Simulation summary

## monolayer WSSe stacked on monolayer WTeSe
r2SCAN+rVV10 with HSE06 band edges results
conduction band offset ΔEc (positive if lower in WTeSe): 0.567 eV